Simulation summary

| compound | space group | system | method | remark | result | measured |
|---|---|---|---|---|---|---|
| As2Bi3SbY6 | No. 2 | neutral antisite Sb on the As sublattice (SbAs), 36-atom supercell, elemental reference states | HSE06 | doubtful: it includes the strain energy of another functional's geometry | defect formation enthalpy ΔHf 0.7 eV | - |
| FeB | Cmcm | Bi substituting for Fe, 1 in 12 | r2SCAN | - | unit-cell parameter a 3.045 angstrom; cell length b 7.776 angstrom; unit-cell edge length c 2.974 angstrom; average of the 7 shortest interatomic distances from the doping site 2.436 angstrom; relative change in mean atomic volume 9.200 % | - |
| C4HgN4Rb2 | No. 227 | B replacing C (BC), site fraction 1/16 | LDA | - | net magnetic moment of the simulation cell (spin only) 1.002 μB; maximum local spin moment 0.271 μB | - |
| MgCdZn2Se2S2 | Cm | - | HSE06 | doubtful: it includes the strain energy of another functional's geometry | alloy formation enthalpy from the R3m parent compounds MgCdZn2S4 and MgCdZn2Se4 5.798 meV per atom | - |
| La6Ga2NO | Fm-3m | neutral La vacancy, 30-atom cell, from the pure elements | PET-MAD-S 1.6 (machine-learned potential) | - | defect formation enthalpy ΔHf 0.2 eV | - |
| CoGaNi2Y4 | No. 25 | - | PBEsol | - | mean separation ⟨d⟩ between nickel and its 2 closest neighbors 2.484 angstrom | - |
| Ir2ZnGa | P4/mmm | - | r2SCAN | - | unit-cell parameter a 3.009 angstrom; unit-cell edge length c 6.022 angstrom; density 15.83 g/cm^3; nearest-neighbor distance averaged over all atoms 2.599 angstrom; minimum interatomic distance 2.592 angstrom | - |
| Pt2ZnAu | C2/c | - | r2SCAN | - | formation energy from the elements -0.2 eV atom⁻¹ | - |
| CdCs3H5 | No. 140 | neutral Cd vacancy defect (VCd), 36-atom supercell | r2SCAN | - | theoretical widest DOS gap near the Fermi level EF 3.008 eV; theoretical E_gap (HOMO-LUMO) 3.008 eV | - |
| Ge2PtSe2Te2 | No. 12 | freestanding sheet, number of layers: 2 | HSE06+D3 | - | theoretical band gap 1.0 eV | - |
| PdPtSe3Te | No. 7 | (010) surface plane, 18.0 Å thick layer | r2SCAN | - | work function Φ 4.8 eV | - |
| SrMg2Sn2 | P4/nmm | (100) surface, 4.7 Å film | HISS+SOC | doubtful: it includes the strain energy of another functional's geometry | surface energy 0.6 J/m^2 | - |
| Nb3Se4 | No. 176 | Pd replacing Nb (PdNb), site fraction 1/12 | r2SCAN | doubtful: it includes the strain energy of another functional's geometry | substitution energy E_sub 1.8 eV | - |
| CaCoF4 | No. 88 | (101) surface plane, 9.4 Å thick layer | HSE06 | - | electron affinity (EA) 1.1 eV | - |
| Sb2Se2Te | No. 166 | W replacing Sb (WSb), site fraction 1/14 | r2SCAN+rVV10 | - | unit-cell parameter a 4.103 angstrom; unit-cell edge length c 29.52 angstrom; average of the 6 shortest interatomic distances from the doping site 2.713 angstrom; relative change in mean atomic volume -1.512 % | - |
| quaternary Heusler CoMnRhSn | - | (110) surface plane, 4.3 Å thick layer | HSE06 | - | density of electronic states g(E) within roughly 0.2 eV on either side of the Fermi level 0.421 states/eV per atom; spin polarization ratio near the Fermi energy -15.57 %; maximum local spin moment 4.204 μB | - |
| ordered WS0.5Te1.5 | No. 6 | freestanding sheet, number of layers: 2 | r2SCAN+rVV10 | - | density of electronic states g(E) within roughly 0.2 eV on either side of the Fermi level 0.152 states/eV per atom | - |
| Co2Se3Ti | No. 11 | - | r2SCAN+rVV10 | - | average spacing between neighboring layers 6.288 angstrom | - |
| Zr4NbPd3 | P4/mmm | - | PET-MAD-S 1.6 (machine-learned potential) | - | C44 42.77 GPa; ν_VRH 0.393 | - |
| CGe3Si2Sn2 | No. 35 | neutral Ge vacancy defect (VGe) (next to 3 Si and 1 Sn), 32-atom supercell, elemental reference states | optPBE-vdW | doubtful: it includes the strain energy of another functional's geometry | defect formation enthalpy ΔHf 2.2 eV | - |
| Al5Ni | No. 123 | (110) surface plane, 7.9 Å thick layer | r2SCAN | - | surface energy 1.3 J/m^2 | - |
| Pt2Pd4In | C2/m | (110) surface, 10.7 Å film | WC | - | work function Φ 4.8 eV | - |
| AgBiIn | No. 71 | (100) surface plane, 4.2 Å thick layer | r2SCAN+SOC | - | work function Φ 4.5 eV | - |
| Lu2OS3 | No. 8 | - | r2SCAN | doubtful | me* 0.77 m_0 | - |
| PtNi2CuAl4 | P4mm | (110) surface, 6.2 Å film | HSE06 | doubtful: it includes the strain energy of another functional's geometry | surface energy 1.4 J/m^2 | - |
| monoclinic O4SiSr2 | - | - | AM05 | doubtful: it includes the strain energy of another functional's geometry | formation energy from the elements -3.1 eV atom⁻¹ | formation enthalpy -2329 kJ/mol (monoclinic) |
| Rh5Co7 | P3m1 | Ag substituting for Rh (site 4 of 5), 20% Ag | HSE06 | doubtful: the run may have ended in a false, metastable or unconverged electronic or spin state | density of electronic states g(E) within roughly 0.4 eV on either side of the Fermi level 0.456 states/eV per atom; spin polarization ratio near the Fermi energy -24.01 %; net magnetic moment of the simulation cell (spin only) 17.25 μB | - |
| Mg2O3Zn | No. 65 | (010) surface plane, 19.1 Å thick layer | r2SCAN-L | - | ionization energy 4.4 eV | - |
| As2Ga3Sb | No. 157 | (10-10) surface plane, 18.5 Å thick layer | rSCAN | - | ionization energy 4.9 eV | - |
| AlI4Na | No. 82 | (100) surface plane, 17.8 Å thick layer | HISS+SOC | - | theoretical band gap 5.1 eV | - |
| Ag3Cu | R-3m | (11-20) surface, 12.7 Å film | vdW-DF3-opt2 | - | density of electronic states g(E) within roughly 0.2 eV on either side of the Fermi level 0.312 states/eV per atom | - |
| Au3Mn2Pd | No. 65 | neutral antisite Au on the Pd sublattice (AuPd), 36-atom supercell, elemental reference states | r2SCAN | - | defect formation enthalpy ΔHf 0.6 eV | - |